F-decorated O vacancy close to the interface of HfO2 on Si(001), 1.1 Å deep in a-HfO2 from interface 1 (top (001) surface of Si) | r2SCAN (remark: one site in one model; not checked against measurements) | passivation energy relative to F2 molecules (negative if exothermic) with the Fermi level at Si midgap: -4.74 eV | ΔE_pass (from HF, 1/2 H2 released, EF at Si midgap, negative if exothermic): -1.93 eV
missing nitrogen atom with 2 added fluorine atoms near the interface of Si3N4 with the polar faces of Al0.25Ga0.75N, interface 1: metal-face Al0.25Ga0.75N(0001)/Si3N4, 1.4 Å into Al0.25Ga0.75N | r2SCAN (remark: one site in one model; not checked against measurements) | final-minus-initial energy of the passivation reaction, exchanging atoms with molecular F2, at EF = Ev + Eg/2 of Al0.25Ga0.75N: -7.55 eV | passivation reaction energy (negative if exothermic) from 2 HF, releasing H2 (Fermi level at mid-gap of Al0.25Ga0.75N): -1.91 eV
F-decorated Si dangling-bond defect (two Si-Si back bonds, one Si-O back bond) close to the Si(001)-HfSiO4 interface, 0.6 Å from the bottom HfSiO4/Si(001) interface (interface 2), on the Si side | HISS (remark: one site in one model; the site was built around H, so may be tight; a lower structure may be missing; not checked against measurements) | passivation energy relative to F2 molecules (negative if exothermic) with the Fermi level at Si midgap: -5.47 eV | ΔE_pass (from HF, 1/2 H2 released, EF at Si midgap, negative if exothermic): -2.42 eV
V_O + F near the interface of amorphous Al2O3 on beta-Ga2O3(-201), depth in a-Al2O3 = 3.1 Å, relative to interface 1 | r2SCAN (remark: one site in one model; a lower structure may be missing; not checked against measurements) | passivation reaction energy (negative if exothermic) exchanging atoms with F2 molecules (Fermi level at mid-gap of β-Ga2O3): -4.04 eV | passivation reaction energy (negative if exothermic) from HF, releasing 1/2 H2 (Fermi level at mid-gap of β-Ga2O3): -1.22 eV